## orthorhombic TaNbVGe2 (Pmc2_1, No. 26)
MS0 results
remark: doubtful: it includes the strain energy of another functional's geometry
energy of mixing from TaNb2Ge2 and TaV2Ge2 in the P4/mbm structure: 11.77 meV/atom